compound & symmetry & method & remark & excess enthalpy over a mechanical mixture of Cmmm KAg3Cl6 and Cmmm KAg3F6 [meV/atom] \\
\hline
Ag3Cl5FK & No. 38 & PET-MAD-S 1.6 (machine-learned potential) & doubtful: the cell and its end members may not have kept one structure & 16.27 \\